Simulation summary

PBEsol on HSE06 geometries run on monoclinic zirconia in P2₁/c, no. 14, Ge–C complex (Ge_Zr–C_O), charge -1, spin 1/2, on the O site with 4 Zr at a mean 2.21 Å, about C1 symmetry, nucleus: Zr with 6 O at 2.05 to 2.30 Å and 1 C at 2.37 Å, 2.37 Å from the atom with the most spin (remark: this charge is never the stable one) finished: ⁹¹Zr quadrupole coupling constant C_Q = -29.4 MHz, site spin magnetisation (Voronoi-cell integration) = 0.060 electrons